Calculations on ordered Ba₀.₅Sr₀.₅Hf₀.₇₅Zr₀.₂₅O₃ (space group P1̄) with PBE yield a volume of 14.4 Å³/atom. Calculations on ordered KAl₀.₅In₀.₅Te₂ (space group I4̄2m) with r2SCAN yield a volume of 34.0 Å³/atom.